Formula & Symmetry & Case & Theory & Remark & Binding energy of interstitial argon to the vacancy excluding ZPE (positive for attraction) [eV] & Zero-point-corrected vacancy binding energy E$_{bind}$ of interstitial Ar (ZPE from r2SCAN, positive when binding is favorable) [eV] \\
\hline
Ta$_{2}$N & P-31m & V_Ta–Ar complex, Ar adjacent to 4 N and 5 Ta & RPBE on rescaled r2SCAN geometries & not checked against measurements; the lowest interstitial has a host atom off its site, which may take a high barrier to reach; in the undisturbed crystal it would dissolve less, bind to vacancies more strongly and perhaps move faster & 6.24 & 6.24 \\
TiC & Fm-3m & V_C–Ar complex, Ar adjacent to 6 Ti and 12 C & r2SCAN+rVV10 on rescaled r2SCAN geometries & not checked against measurements; the lowest interstitial has a host atom off its site, which may take a high barrier to reach & 4.16 & 4.16 \\
Ni2Si & Pnma & Ar trapped at a vacancy of Ni, the lowest of the inequivalent Ni sites, Ar next to 10 Ni and 6 Si & PBEsol on rescaled r2SCAN geometries & not checked against measurements; the whole cell distorts with the interstitial, so it may depend much on the cell's size; the small cell strains the interstitial, raising its energy; includes the vacancy's move to another kind of site & 3.38 & 3.38 \\